Computed values

r²SCAN run on SnGeSb4Se8, sheet (remark: doubtful) finished: E_vac − E_VBM = 5.58 eV